DFT results

With LDA on r2SCAN+rVV10 geometries, we obtain for a free-standing (111) film of 5 cation layers cut from polar orthorhombic (Pca21) ZrO2 (polar axis c, at -3% biaxial strain, bare, faces named by its polarization as cut) (remark: not checked against measurements) an energy of the equally strained crystal that it was cut from relative to the bulk monoclinic (P21/c) phase without strain of 67.5 meV per cation.